compound; case; theory; remark; result
amorphous InGaZnO₄ quenched at 3 K/ps; "O atom (bonded to 2 In and 2 Zn; 3.62 Å from the defect) at an O vacancy (charge 0; the missing O was bonded to 3 In; nearest metals In at 1.7 Å, In at 2.1 Å, In at 2.4 Å, Ga at 2.9 Å and Ga at 3.5 Å)"; r²SCAN; "not checked against measurements; a learned potential made the glass; with the core hole its sign may differ"; "O 1s binding energy shift in the initial-state approximation, relative to the O mean in the pristine film -0.48 eV; initial-state oxygen 1s core-electron binding energy minus that of the same atom without the defect -0.28 eV"
diamond cubic silicon; Crᵢ-B_Si associate, charge +1, spin 2, about Cs symmetry, nucleus: B with 4 Si at 2.09 to 2.19 Å and 1 Cr at 2.23 Å, part of the defect, 2.23 Å from the atom with the most spin; HSE06; in a test radical the isotropic part was over 25% off the all-electron value; "isotropic ¹¹B hyperfine coupling constant -9.59 MHz; A_dip(¹¹B) (A∥ = A_iso + 2A_dip) -1.53 MHz"
amorphous SiO2 with 4.1 OH per nm²; pinacolborane adsorbed, 1.45 nm² cell; rev-vdW-DF2//r2SCAN+rVV10; "not checked against measurements; one patch of a glass that a learned potential made; the slab has a lower form"; adsorption energy for molecular (undissociated) adsorption, negative if favourable -0.98 eV
CH₃CC adsorbed on the Mo(111) surface; -; rev-vdW-DF2; -; "q_ads (Bader) -1.51 e; work function change upon adsorption at one adsorbate per 1.2 nm² -0.23 eV; largest harmonic frequency of the adsorbed species 2999 cm^-1"
a-HfO₂ with an OH site density of 6.7 sites/nm²; "bis(cyclopentadienyl)dimethylhafnium adsorbed on a full inhibitor layer of bis(dimethylamino)dimethylsilane (bound by SiMe2(NMe2)2 + H* → SiC4H12N* + C2H7N; 1.7 per nm²), slab cell with a surface area of 1.19 nm²"; r2SCAN+rVV10; one patch of a glass that a learned potential made; "shortest C–H distance between the molecule and an inhibitor (C in the molecule, H in the inhibitor) 2.55 Å; Δz of the precursor's Hf from the undisturbed layer's top heavy atom, positive above it 1.4 Å; adsorbate net charge from Bader analysis 0.00 e"
clean (0001) facet of Ru; "reaction Ru(cymene)(chd) → C16H21Ru* + H* (by C-H scission; Ru(cymene)(chd) = (1,3-cyclohexadiene)(p-cymene)ruthenium) at a full inhibitor layer of (dimethylamino)trimethylsilane (bound by SiMe3(NMe2) → SiC5H14N* + ½ H2; 1.9 per nm²), slab cell with a surface area of 1.57 nm²"; rev-vdW-DF2//r2SCAN+rVV10; "not checked against measurements; the inhibitors move aside, over an unknown barrier"; "ETS − E(separated reactants) 1.20 eV; activation barrier from the adsorbed state 1.71 eV; inhibitor-induced shift in transition-state energy (inhibited minus uninhibited surface, each at its best site) 3.03 eV; reaction energy from the separated reactants to the adsorbed products 0.96 eV"